Calculated properties

Calculations on C7H3NO6U [#19] with r²SCAN+rVV10 yield an O 2p orbital occupancy per atom of 4.5, a VBM-referenced center of mass of the occupied O 2p partial DOS of -2.43 eV, a N 2p orbital occupancy per atom of 3.5, a VBM-referenced center of mass of the occupied N 2p partial DOS of -3.63 eV, a H 1s orbital occupancy per atom of 0.7 and a VBM-referenced center of mass of the occupied H 1s partial DOS of -5.17 eV.